First-principles data

r²SCAN run on Sc2SbS (space group P63/mmc), (10-10) surface finished: γ_surf = 0.8 J/m²
r²SCAN+rVV10 run on Be2GeSiN4(1 0 2) (space group I-4, No. 82) (remark: may be polar) finished: γ_surf = 2.9 J/m²
r²SCAN run on Heusler Fe2TiGa(1 1 1) finished: γ_surf = 1.9 J/m²
r²SCAN run on CaAl2Ge2O8(0001) (space group P-3, No. 147) finished: γ_surf = 0.9 J/m²
r²SCAN run on ZnCr2Te4(3 1 1) (space group Fd-3m, No. 227) finished: γ_surf = 0.6 J/m²
r²SCAN run on calcium pyroantimonate (Ca2Sb2O7) (space group Imma, No. 74), (1 1 0) slab (remark: may be polar) finished: γ_surf = 1.6 J/m²
r²SCAN run on Ba2Nb5O9(2 0 1) (space group P4/mmm, No. 123) finished: γ_surf = 1.5 J/m²
r²SCAN run on Ti5N4(0 0 1) (space group I4/m, No. 87) finished: γ_surf = 1.6 J/m²